Computed values

According to PBEsol on HSE06 geometries, the point defect O_{N} in beta-Si3N4 (charge -2, spin 1/2, on the N site with 3 Si at a mean 1.74 Å, about C1 symmetry) (remark: this charge is never the stable one) has a N↑ − N↓ summed over all N atoms of 0.28 electrons, a N↑ − N↓ summed over all O atoms of 0.05 electrons and a N↑ − N↓ summed over all Si atoms of 0.67 electrons.

According to r2SCAN on HSE06 geometries, the point defect Vac_{O} in sinoite (Si2N2O) (charge -1, spin 1/2, about C1 symmetry) has a N↑ − N↓ summed over all N atoms of 0.26 electrons, a N↑ − N↓ summed over all O atoms of 0.07 electrons and a N↑ − N↓ summed over all Si atoms of 0.67 electrons.

According to PBEsol on HSE06 geometries, the point defect N_{O} in ZnO (charge +1, spin 1, about C1 symmetry) (remark: this charge is never the stable one) has a N↑ − N↓ summed over all N atoms of 1.02 electrons, a N↑ − N↓ summed over all O atoms of 0.66 electrons and a N↑ − N↓ summed over all Zn atoms of 0.32 electrons.

At the DD-PBE0 on HSE06 geometries level, the N_{Si}-Sn_{Si} complex in Si (charge 0, spin 1/2, about C3v symmetry) shows a N↑ − N↓ summed over all N atoms of 0.12 electrons, a N↑ − N↓ summed over all Si atoms of 0.57 electrons and a N↑ − N↓ summed over all Sn atoms of 0.31 electrons.